DFT results

surface reaction Rh(CH3CH(CH2)CH3)Cl2(ads) → RhCl2(ads) + CH3CH(CH2)CH3(ads) on RhAl(110) with mixed Al/Rh termination
functional: optB88-vdW//rev-vdW-DF2
remark: this method puts whole depositions too far uphill
reaction energy (each species adsorbed separately): -0.14 eV

dried amorphous SiO2 surface with strained, exposed Si and a free OH density of 1.4 nm⁻², S atom (bonded to H and C, and to Si of the surface) of intact adsorbed MeSH, coverage 0.69 per nm²
functional: HSE06 ΔSCF on r2SCAN+rVV10 geometries
remark: not checked against measurements; one small patch, and a learned potential made the glass; the surface is metastable, as it has a lower form
core-level S 2p3/2 binding-energy shift (relative to S bonded to H and C in gaseous MeSH): 1.77 eV

interstitially incorporated Rh in amorphous Al2O3, charge -1, Fermi level at mid-gap, mean over cells' lowest sites
functional: DD-PBE0 on r2SCAN geometries
remark: not checked against measurements; a learned potential made the glass
solution energy (against a free Rh atom): 0.07 eV

gas-phase reaction Hf(MeCp)2Me(OMe) + HF → Hf(MeCp)2MeF + MeOH
functional: ωB97M(2)//PBE0-D3(BJ)
remark: not checked against measurements; the reactants first form a complex; the barrier from the reactants' complex may be much higher
activation enthalpy at 298 K (one step, from separated reactants): -22.2 kJ/mol

SrCu (P63/mmc), r2SCAN structure
functional: LAK + Boltzmann transport with a constant relaxation time
remark: the same calculation in r2SCAN missed its lab check on Hall coefficients for a constant mean free path; without dispersion, so weakly bound layers or chains may lie too far apart
ordinary weak-field Hall coefficient at 295 K (negative if electron-like) (field along a): -3.57 ×10⁻¹⁰ m³/C
ordinary weak-field Hall coefficient at 295 K (negative if electron-like) (field along c): 3.57 ×10⁻¹⁰ m³/C
ordinary weak-field Hall coefficient at 295 K (negative if electron-like) (averaged over directions): -1.19 ×10⁻¹⁰ m³/C

isolated neutral F–Ga atom pair, lowest electronic state found, classical scattering by the repulsive part of the potential, by centre-of-mass energy
functional: scalar-relativistic ωB97M-V
remark: not checked against measurements
momentum-transfer cross section (at 100 eV): 2.50 Å²
momentum-transfer cross section (at 300 eV): 1.46 Å²
momentum-transfer cross section (at 1000 eV): 0.688 Å²
momentum-transfer cross section (at 3000 eV): 0.314 Å²

In-doped zinc-blende Ga0.75Sc0.25N (16.7% of cations replaced), stress-free, one quasi-random Ga28Sc12In8N48 cell
functional: r2SCAN+rVV10
effective coordination number of N: 3.9
mean bond length of N: 2.010 Å

nitrided 4H-SiC/SiO2 stack with (0001) and (000-1) interfaces, O atom (bonded to 3 Si at 1.75 to 1.83 Å; 4.5 Å from the defect's centre; 3.3 Å into the amorphous SiO2 from the interface at the Si face (0001) of 4H-SiC) at an O vacancy (charge +2; 5.4 Å into the amorphous SiO2 from the interface at the Si face (0001) of 4H-SiC) in a stack
functional: PBEsol ΔSCF on HSE06 geometries
remark: atoms' shifts narrowly missed their lab check; one small model of the interface; atoms move off their sites
core-level O 1s binding-energy shift (relative to the same atom without the defect): 2.76 eV
initial-state part of the O 1s shift (relative to the same atom without the defect): 3.21 eV
final-state (screening) part of the O 1s shift (relative to the same atom without the defect): -0.45 eV

perovskite SrTiO3 with 1 Zn for Ti and 2 Nb for Ti in 8 formula units, lowest arrangement found, stress-free, space group P1, pseudocubic axes a ≤ b ≤ c, single domain at 0 K and fixed strain
functional: r2SCAN+rVV10 with PBEsol's Born charges and ε∞
remark: this method missed its lab check; functionals give different space groups; seems to include a switch that may be irreversible; the cell is polar, so this may be a frozen ferroelectric's response; omits the quantum motion that keeps real SrTiO3 non-polar
permittivity between fields of ±1 MV/cm (along b): 182
polarization induced by 1 MV/cm (along b, in the stiffer sense): 11.86 μC/cm²
energy density stored at 1 MV/cm (along b, in the stiffer sense): 4.26 J/cm³
polarization induced by 1 MV/cm (along b, in the softer sense): 20.26 μC/cm²
energy density stored at 1 MV/cm (along b, in the softer sense): 4.10 J/cm³

silicon (Fd-3m, no. 227), ordered alloy with antimony at a site fraction x = 1/16 on the silicon sublattice, neutral Si15Sb cell of symmetry F-43m, in tension along [111], other stresses relaxed
functional: DFT-PBEsol
remark: not checked against measurements; earlier instabilities weren't tested
ideal tensile strength (first peak of the true stress): 16.6 GPa
engineering tensile strain at the peak stress: 17.5 %
change in the ideal tensile strength from the pure host's: -17.8 %

charge-compensated La/Sc co-doped polar orthorhombic HfO2 (Pca2_1) with La on 6.25% and Sc on 6.25% of cation sites and vacancies on 3.12% of O sites, stress-free, one quasi-random Hf28La2Sc2O62 cell, single domain, axis 1 the long one and 3 along the polarization as counted from fluorite
functional: DFT-PBEsol
remark: not checked against measurements
piezoelectric constant e33: -1.41 C/m²
piezoelectric constant e31: -1.23 C/m²
piezoelectric constant e32: -1.55 C/m²
piezoelectric constant e15: -0.18 C/m²
piezoelectric constant e24: 0.54 C/m²

ionizing collision of an electron with a free HNCO molecule producing NCO + H⁺ + 2e, parent molecule: isocyanic acid
functional: B2GP-PLYP-D3(BJ)//ωB97X-D3(BJ)
remark: this method's mean absolute error is over its lab check's limit
thermochemical threshold energy at 0 K: 18.30 eV